When a free-standing 0.56 nm thick (001) film of orthorhombic nickel monosilicide in Pnma (8-atomic-layer slab, Si-terminated on both sides, unrelaxed spacing of 0.59 Å to the subsurface Ni layer) is calculated with r²SCAN (remark: this method missed its lab check on elements' work functions), the work function is 4.33 eV.

We ran RPBE//r2SCAN+rVV10 on Ir(111), with a quarter layer of O in fcc hollows (2×2), after adsorbing 7.9 Cl per nm² (1.02 nm² cell) (remark: r2SCAN+rVV10 missed its lab check on level shifts) and found that its work function is 5.76 eV and its work function change relative to the unmodified surface is 0.33 eV.

When pseudomorphic Al on Zr(0001) (1 monolayer) is calculated with r2SCAN+rVV10 (remark: the slab's magnetism may be an artefact), the work function is 4.49 eV, the minimum first-layer–substrate Zr distance is 2.98 angstrom and the absolute Hirshfeld spin moment per atom of the top layer is 0.00 μ_B.

When the C6H6* adlayer on Si–Ti-terminated C54-TiSi2(131) (cell axes a < b < c) (lateral cell area: 1.84 nm²) is calculated with rev-vdW-DF2, the work function at an adsorbate density of 2.2 nm⁻² is 3.33 eV, the Bader net charge per adsorbed species (mean) at 2.2/nm² is -0.23 e, the work function at an adsorbate density of 2.7 nm⁻² is 3.16 eV and the Bader net charge per adsorbed species (mean) at 2.7/nm² is -0.19 e.

When pseudomorphic Au on Os(0001) (3 monolayers) is calculated with r2SCAN+rVV10, the work function is 5.44 eV, the minimum first-layer–substrate Os distance is 2.89 angstrom, the Bader charge per atom in the first layer is -0.08 e, the absolute Hirshfeld spin moment per atom of the top layer is 0.00 μ_B and the surface-layer d-band centre with respect to the Fermi level is -3.82 eV.

We ran PBEsol on rescaled r2SCAN geometries on a free-standing 1.29 nm thick (100) film of cubic nickel monoaluminide in Pm-3m (9 atomic layers, Al-terminated on both sides, ordered F adlayer of 6.1 atoms/nm² on the top surface) (remark: this method missed its lab check on elements' work functions) and found that its mean work function φ (upper and lower surfaces) is 4.95 eV.

We ran r2SCAN+rVV10 on bare RuAl(110) following sulfur adsorption, 16.0 × 10¹⁴ cm⁻² S added (A = 1.00 nm² per surface cell) (remark: a rebuilt layer, which a real surface needn't reach; r2SCAN+rVV10's magnetism here may be an artefact; this method missed its lab check on level shifts) and found that its work function is 5.75 eV and its work function change relative to the unmodified surface is 0.92 eV.

When surface-bound SiH on the Si-terminated (112) plane of tetragonal-phase WSi2 (lateral cell area: 1.24 nm²) is calculated with rev-vdW-DF2 (remark: at best metastable in rev-vdW-DF2), the work function at an adsorbate density of 14.5 nm⁻² is 4.40 eV and the Bader net charge per adsorbed species (mean) at 14.5/nm² is -0.05 e.

We ran rev-vdW-DF2 on an adlayer of atomic Br on Mo(111) (1.2 nm² cell) and found that its work function at an adsorbate density of 10.0 nm⁻² is 5.34 eV and its Bader net charge per adsorbed species (mean) at 10.0/nm² is -0.43 e.

We ran RPBE//r2SCAN+rVV10 on bare TiN(100) following oxygen adsorption, 8.4 × 10¹⁴ cm⁻² O added (A = 0.71 nm² per surface cell) (remark: a rebuilt layer, which a real surface needn't reach; the slab may be too thin) and found that its work function is 5.15 eV and its work function change relative to the unmodified surface is 2.52 eV.

When a free-standing 0.92 nm thick (111) film of cubic aluminium in Fm-3m (number of atomic layers N = 4) is calculated with r²SCAN (remark: this method missed its lab check on elements' work functions), the work function is 4.10 eV.

When a free-standing 0.76 nm thick (110) film of cubic copper in Fm-3m (6 atomic planes, ordered array of 5.5 F adatoms per nm² on the upper surface) is calculated with r²SCAN (remark: this method missed its lab check on elements' work functions), the mean work function φ (upper and lower surfaces) is 5.24 eV.